Calculated properties

Formula & Symmetry & System & Method & Remark & γ_surf [J/m²] \\
\hline
(110)-oriented YLa4Se5 surface & I4/mmm & 11.9 Å film & r2SCAN+rVV10 & - & 0.71 \\
(001)-oriented Ru6Ta5Zr surface & P2/m & 13.6 Å film & HISS & doubtful: it includes the strain energy of another functional's geometry & 2.53 \\
(11-20)-oriented ordered Cs0.5K0.5ZnAs surface & P-3m1 & 8.4 Å film & HSE12 & doubtful: it includes the strain energy of another functional's geometry & 0.39 \\
(110)-oriented AlYSi surface & I41md & 7.2 Å film & DFT (LDA) & - & 1.36 \\